{"formula": "PtCuSi", "sg": "F-43m", "xc": "r²SCAN", "plasma frequency [eV]": 8.63, "rms Fermi velocity [×10⁵ m/s]": 10.2, "resistivity times mean free path [×10⁻¹⁶ Ω m²]": 6.97}
{"formula": "LaSc3", "sg": "P-6m2, #187", "xc": "r²SCAN", "mean Bader charge (La) [e]": -0.28}
{"formula": "RbPdRu2O8", "sg": "C2/m", "xc": "r²SCAN", "electron mass (along a) [m_e]": 1.1, "electron mass (along b) [m_e]": 1.9}
{"formula": "LaHgO2Cl", "sg": "P2_1/m, #11", "xc": "r²SCAN", "energy above hull [meV/atom]": 23, "cohesive energy [eV/atom]": 4.52, "density [g/cm³]": 6.91, "formation energy with spin-orbit coupling [eV/atom]": -2.250}
{"formula": "NiTa2O6 (nickel tantalate)", "sg": "Pbcn, #60", "xc": "r2SCAN+U", "energy above hull [meV/atom]": 0.0, "density [g/cm³]": 8.50, "formation energy with spin-orbit coupling [eV/atom]": -2.791}
{"formula": "CuNi2(PO4)2", "sg": "P-1, #2", "xc": "HSE06", "theoretical least direct gap [eV]": 4.02}
{"formula": "6H-BaTcO3", "sg": "P63/mmc", "xc": "r²SCAN", "energy above hull [meV/atom]": 0.0, "cohesive energy [eV/atom]": 5.78, "density [g/cm³]": 6.94}
{"formula": "C18H8CuF4N2O4", "sg": "P-1, #2", "xc": "HSE06", "theoretical least direct gap [eV]": 3.79}
{"formula": "Sr2Au4GaGe3", "sg": "P-4m2, #115", "xc": "r²SCAN", "states at the Fermi level [per eV per atom]": 0.38}
{"formula": "LaPd9Cu3", "sg": "C2/m, #12", "xc": "r²SCAN", "volume [Å³/atom]": 15.6}
{"formula": "Sc6HfAl", "sg": "P4/mmm", "xc": "r²SCAN", "mean Bader charge (Sc) [e]": 0.90, "mean Bader charge (Hf) [e]": -2.75, "mean Bader charge (Al) [e]": -2.18}
{"formula": "Ni8Ge2Si", "sg": "C2/m, #12", "xc": "r²SCAN", "field gradient Vzz (Ge) [×10²¹ V/m²]": 6.12, "field gradient's asymmetry (Ge)": 0.72, "quadrupole coupling size (Ge) [MHz]": 29.0, "highest NQR line (Ge) [MHz]": 4.62, "field gradient Vzz (Si) [×10²¹ V/m²]": -2.00, "field gradient's asymmetry (Si)": 0.35}